| Crystal | Space group | System | observed | Functional | Calculated band gap [eV] |
|---|---|---|---|---|---|
| PtPdNi₂Si₂ | P4mm | -1.6% uniaxial strain along [001] | - | HSE06 | 0.0 |
| MgAt₂ | P4₂/nmc | - | - | RS-DDH | 3.8 |
| HfPt₄ | I4/m | on the lattice of VPt4 | - | HSEsol | 0.0 |
| ScAlN2 | P4/mmm | - | - | HSE06 | 1.8 |
| Al2In3P4Sb | R3m | - | - | HSE06 | 0.3 |
| C15 TiCr₂ | - | +1% uniaxial strain along [111], other dimensions held | - | PBEsol | 0.0 |
| Ga₃NP₂ | P6₃mc | on the lattice of Al3NP2 | - | r²SCANh | 0.2 |
| PtTiNb₂S₈ | P3m1 | +2.4% biaxial strain in the (0001) plane | - | HSE06+D3(BJ) | 0.0 |
| B3As2Sb | I-4m2 | - | - | PBEsol+D3(BJ) | 0.8 |
| LaNi₂Si | Pmmn | - | - | vdW-DF-cx | 0.0 |
| GeS2 | Ibam | - | GeS2 (amorphous): optical gap = 3.07 eV (298 K, Tauc gap) | r²SCAN0 | 4.0 |
| ZnAu2F8 | C2/m | - | - | DSH | 5.8 |